Simulation summary

With HSE06@PBE, we obtain for an isolated sheet of InGaSe2 [R3m] (4 layers) (remark: doubtful) an ionisation energy of 5.86 eV.
Calculations on Si(110) surface [C2/m] (10.2 Å film, hydrogen-capped) with r2SCAN meta-GGA yield an ionisation energy of 5.02 eV.
With WC, we obtain for FeMoPSb [Pm] a mean density of states in a window of roughly ±0.4 eV centred on E_F of 0.827 states/eV per atom, an electron spin polarization in an energy window around E_F of -20.24 % and a largest atomic spin magnetic moment of 0.968 μ_B.
Calculations on WTa [Ama2] with DFT (PBE) yield a V/N of 17.5 Å³ per atom.
With DFT-LDA, we obtain for In3GaSb4(010) surface [Cm] (4.6 Å film) an ionisation energy of 5.01 eV.
Calculations on W3MoSi8 [Cmmm] with MACE-MPA-0 (machine-learned potential) yield a shear modulus (VRH average) of 194.9 GPa, a Hill-averaged Young's modulus of 478.9 GPa, a Poisson's ratio (Voigt–Reuss–Hill average) of 0.229, a v_L (polycrystal) of 7.878 km s⁻¹, an isotropic aggregate V_S of 4.673 km s⁻¹ and a Debye temperature Θ_D from the average sound velocity of 646.7 K.
Calculations on neutral Ge(Si) (site 2 of 3) in Sn2Si3Ge5 [Cm] (30-atom cell, from the pure elements) with DFT-LDA (remark: doubtful: it includes the strain energy of another functional's geometry) yield a ΔE_f of -0.12 eV.
With DFT (PBE), we obtain for C substituting for N (site 2 of 6) in InGaN2 [P3m1] (1 in 18) a unit-cell parameter a of 3.396 Å, a length of lattice vector c of 16.79 Å, a doped-site bond distance d_avg, averaged over the 4 nearest neighbours of 2.100 Å and a relative change in mean atomic volume of 0.497 %.